DFT results

| formula | space group | case | functional | remark | energy relative to the I-4 order [meV/atom] |
|---|---|---|---|---|---|
| Cu2SnSiP4 | No. 40 | - | DFT (r2SCAN) | - | 9.786 |
| Ag2InAsS4 | No. 42 | - | AM05 | doubtful: it includes the strain energy of another functional's geometry | -6.283 |
| CdHgZn2S4 | No. 42 | - | hybrid DFT (HSE06) | - | 10.07 |
| Li2ZnGeS4 | No. 39 | - | TPSSh | doubtful: it includes the strain energy of another functional's geometry | 8.629 |
| Ag2ZnAlTe4 | Fmm2 | - | r2SCAN+SOC | doubtful: it includes the strain energy of another functional's geometry | -0.513 |
| HgZnSn2Sb4 | No. 40 | - | DFT (r2SCAN) | - | 25.86 |
| BeZnGe2N4 | No. 121 | - | LAK | doubtful: it includes the strain energy of another functional's geometry | -5.490 |
| Li2InBS4 | No. 39 | - | SCAN+rVV10 | doubtful: it includes the strain energy of another functional's geometry | 34.96 |
| CdSnZn2Te4 | No. 42 | - | DFT (PBEsol) | - | 13.37 |
| Hg2SiTe4 | No. 1 | - | TM | doubtful: it includes the strain energy of another functional's geometry | 55.52 |
| MgZnSn2As4 | No. 40 | - | DFT (PBEsol) | - | 27.20 |
| SnGeSi6 | No. 5 | C2 configuration | HSEsol | doubtful: it includes the strain energy of another functional's geometry | -1.783 |
| BeCu2GeS4 | Ama2 | - | TM | doubtful: it includes the strain energy of another functional's geometry | 34.39 |
| ZnGa2Po4 | Fmm2 | - | hybrid DFT (HSE06) | doubtful: it includes the strain energy of another functional's geometry | 4.828 |
| InGa2AlSb4 | Aem2 | - | DFT (LDA) | - | 2.036 |
| MgHgSi2As4 | No. 42 | - | PET-OMAD-S (machine-learned potential) | - | 71.63 |